With transition-state theory on rev-vdW-DF2//r²SCAN+rVV10, we obtain for the reaction [C5H7O2]* + Ru(tmm)(CO)3 → [C5H7O2]Ru(tmm)(CO)2* + CO (Ru(tmm)(CO)3 = tricarbonyl(trimethylenemethane)ruthenium) at a full inhibitor layer of acetylacetone (enol) (bound by Hacac → C5H7O2* + ½ H2; 2.4 per nm²) on clean Pt(111) (supercell area 1.67 nm², p_gas = 10 Pa) (remark: not checked against measurements; an unconfirmed saddle; with estimated vibrations) an Arrhenius parameter Ea for the rate constant from the adsorbed state at 250 °C of 1.77 eV, a log10 of the rate constant from the adsorbed state in s⁻¹ at 250 °C of -5.3, a decadic logarithm of the reverse reaction rate constant, k in s⁻¹, at 250 °C of 9.0 and a log10 of the reaction probability per surface collision at 250 °C of -18.5.